alpha-tungsten monoboride (space group I4<sub>1</sub>/amd, No. 141) / optB88-vdW (remark: doubtful: it includes the strain energy of another functional's geometry) / E<sub>form</sub>: -0.3 eV atom⁻¹; vs experiment: formation enthalpy = -63 kJ/mol (α, tetragonal Bg α-MoB-type, 298 K)
Sc-Pd-Sn compound Sc<sub>2</sub>Pd<sub>2</sub>Sn (space group P4/mbm, No. 127), (100) surface, 7.5 Å slab / r2SCAN meta-GGA / average nearest-neighbour interatomic distance: 2.756 Å / extent of the slab's atomic coordinates along the surface normal: 5.792 Å / minimum interatomic distance: 2.684 Å
ordered ScTe<sub>0.375</sub>Se<sub>0.625</sub> (space group Imm2, No. 44) / PET-MAD-S 1.6 (machine-learned potential) / S-wave velocity of the polycrystalline material: 2.754 km/s / elastic Debye temperature θ<sub>D</sub>: 324.7 K
Ti-Nb compound TiNb<sub>2</sub> (space group I4/mmm, No. 139), tantalum at the titanium position, 1-in-9 replacement / DFT (PBEsol) / substitution energy: -0.1 eV
zirconium tin sulfide ZrSn<sub>4</sub>S<sub>10</sub>, two-dimensional crystal / HISS / ionisation energy: 7.8 eV
β-gallium(II) sulfide (space group P6<sub>3</sub>/mmc, No. 194), silicon at the sulfur position, 1-in-16 replacement / r²SCAN+D3(BJ)-ATM / substitution energy: 3.8 eV
B2 nickel monoaluminide (space group Pm-3m, No. 221), silver at the aluminum position, 1-in-16 replacement / r2SCAN meta-GGA / DOS within ~0.4 eV of E<sub>F</sub>: 0.446 states/eV per atom
niobium telluride Nb<sub>5</sub>Te<sub>4</sub> (space group I4/m, No. 87), selenium at the tellurium position, 1-in-12 replacement / DFT (PBEsol) / DOS within ~0.4 eV of E<sub>F</sub>: 0.616 states/eV per atom